- Pd4Ag2AlGa (space group Pmmm), 2 + 2 superlattice: r2SCAN mean separation ⟨d⟩ between aluminum and its 12 closest neighbors 2.689 Å
- CdTiAlGa (space group Pmmm), 3 + 3 superlattice: r2SCAN mean separation ⟨d⟩ between aluminum and its 12 closest neighbors 2.868 Å